Calculated properties

β-K2CO3 [C2/c] | HSE06 (remark: without LO-TO splitting) | highest zone-center phonon: 1461 cm⁻¹
trigonal K₂SeO₃ [P-3, No. 147] | HSE06 (remark: without LO-TO splitting) | highest zone-center phonon: 847 cm⁻¹